Computed values

When GaAl5Sb6 (C222) is calculated with PET-MAD-S 1.6+D3(BJ) (machine-learned potential), the κ_l,avg (300 K) is 30.83 W/m-K and the κ_l,avg (300 K, no isotope scattering) is 31.33 W/m-K.

When InMg4AgLa (P4/mmm) is calculated with HSE06 hybrid DFT (remark: doubtful: the cell and its end members may not have kept one structure), the formation energy referenced to the P4/mmm phases of LaAgIn5 and LaAgMg5 is -103.0 meV per atom.

We ran GGA-PBEsol on Cs2BrClF4 (P2/m) and found that its formation energy from the elements is -1.81 eV atom⁻¹.

We ran HSE06+BSE on GaAgCs2F6 (Fm-3m) and found that its binding energy E_bind of the lowest momentum-direct exciton is 2.163 eV and its RI at 589 nm (incl. excitons) is 1.609.

When Co2YP2 (I4/mmm) (under biaxial strain of -2.4% in the (100) plane, other dimensions fixed) is calculated with GGA-PBEsol, the wavenumber of the lowest-lying optical phonon at the Brillouin zone centre (negative if imaginary) is 192.8 cm-1.

We ran GGA-PBEsol on Ca2Rh3Zn (R-3m) and found that its bulk modulus B is 119 GPa.

We ran r2SCAN meta-GGA on ZnTi2N MAX phase (biaxial ε_∥ = -1%, (0001) plane) and found that its strain along the (0001) plane normal is 0.690 %.

We ran GGA-PBEsol on TiHfGeSi3 (C2) and found that its formation energy from the elements is -0.58 eV atom⁻¹.